DFT results

With r2SCAN meta-GGA, we obtain for BaHfZn4 (P6/mmm) an unsigned quadrupole coupling constant (QCC) of Hf of 117 MHz, a highest nuclear quadrupole resonance frequency of hafnium of 25.1 MHz, a Zn-site V_zz of 5.92 ×10²¹ V/m², a η of the EFG at Zn of 0.00, an unsigned quadrupole coupling constant (QCC) of Zn of 17.5 MHz and a highest nuclear quadrupole resonance frequency of zinc of 5.24 MHz.
Calculations on ordered K0.5Li0.5AgI2 (I222) with r2SCAN+rVV10 yield an unsigned quadrupole coupling constant (QCC) of I of 486 MHz and a highest nuclear quadrupole resonance frequency of iodine of 144 MHz.
With r2SCAN+rVV10, we obtain for Cs4AsBr (C2/c) an unsigned quadrupole coupling constant (QCC) of Br of 29.9 MHz and a highest nuclear quadrupole resonance frequency of bromine of 15.1 MHz.
Calculations on Sr(OH)I·4H2O (P-1) with r2SCAN+rVV10 yield an unsigned quadrupole coupling constant (QCC) of I of 108 MHz and a highest nuclear quadrupole resonance frequency of iodine of 28.9 MHz.